First-principles data

DFT (r2SCAN) run on AlNi2Ge in Fm-3m, no. 225 finished: magnetization M = 0.00 μB/atom
r2SCAN+rVV10 run on NbTe4 in P4/mcc finished: magnetization M = 0.00 μB/atom
DFT (r2SCAN) run on UBeB12 in F-43m finished: magnetization M = 0.00 μB/atom
r2SCAN+rVV10 run on LuCs2BrF4 in P4/mmm, no. 123 finished: magnetization M = 0.00 μB/atom
DFT (r2SCAN) run on Nd3CaON3 in P4/mmm, no. 123 (remark: 4f moments left out) finished: magnetization M = 0.00 μB/atom
DFT (r2SCAN) run on filled skutterudite Os4SrSb12 finished: magnetization M = 0.00 μB/atom
DFT (r2SCAN) run on Hg3Ca in Pm-3m, no. 221 finished: magnetization M = 0.00 μB/atom
DFT (r2SCAN) run on Ga2ErEu3 in Pmc21, no. 26 (remark: 4f moments left out; the magnetic order is undecided) finished: magnetization M = 1.15 μB/atom
r2SCAN+rVV10 run on PdPbF8 in P-1, no. 2 finished: magnetization M = 0.00 μB/atom
r2SCAN+U run on cubic perovskite CrSrO3 in Pm-3m, no. 221 finished: magnetization M = 0.00 μB/atom
DFT (r2SCAN) run on RbScSe2O6 in P63mc, no. 186 finished: magnetization M = 0.00 μB/atom
r2SCAN+rVV10 run on Zr3Mo2TeS9 in P312 finished: magnetization M = 0.00 μB/atom
DFT (r2SCAN) run on NpLa3O8 in Cmc21, no. 36 finished: magnetization M = 0.00 μB/atom
DFT (r2SCAN) run on Pd4SiTe in P4/mmm, no. 123 finished: magnetization M = 0.00 μB/atom
r2SCAN+rVV10 run on Sc2Ba3O5Cl2 in I4/mmm, no. 139 finished: magnetization M = 0.00 μB/atom
DFT (r2SCAN) run on thiospinel Ir2CuS4 in Fd-3m, no. 227 finished: magnetization M = 0.00 μB/atom